DFT results

formula	symmetry	observed	theory	bulk modulus [GPa]
K2CuHgInS4	C2/c, No. 15	-	r²SCAN	24
LiNO3	R-3c, No. 167	bulk modulus 40 GPa	r²SCAN	46
Pd7IrS8	P-4, No. 81	-	r²SCAN	129
Cs3TlW2S8	Pc, No. 7	-	r²SCAN+rVV10	17